{"formula": "SrHfP2", "sg": "#160", "case": "(11-20) surface, 11.5 Å slab", "xc": "DFT (LDA)", "D(E) averaged from about 0.2 eV below to about 0.2 eV above E_F [states/eV per atom]": 0.135}
{"formula": "Sc4Zn3Al", "sg": "#166", "case": "(11-20) surface, 11.7 Å slab", "xc": "DFT-r2SCAN", "D(E) averaged from about 0.2 eV below to about 0.2 eV above E_F [states/eV per atom]": 0.922}
{"formula": "Co2Pd2Ni3", "sg": "#160", "xc": "DFT-r2SCAN", "D(E) averaged from about 0.2 eV below to about 0.2 eV above E_F [states/eV per atom]": 1.065, "near-E_F spin polarization [%]": -69.79, "highest spin moment of any atom [μB]": 2.096}
{"formula": "CaMnIrGe2", "sg": "#119", "case": "(100) surface, 6.0 Å slab", "xc": "DFT-r2SCAN", "D(E) averaged from about 0.2 eV below to about 0.2 eV above E_F [states/eV per atom]": 0.418, "near-E_F spin polarization [%]": -4.46, "highest spin moment of any atom [μB]": 3.774}